Computed values

Crystal; Space group; Case; Method; Volume [Å³/atom]
Y3Si6N11; P4bm; under 12 GPa; r2SCAN; 11
cadmium indium selenide; I-42m; under 1.5 GPa; PET-OMat-S (machine-learned potential); 29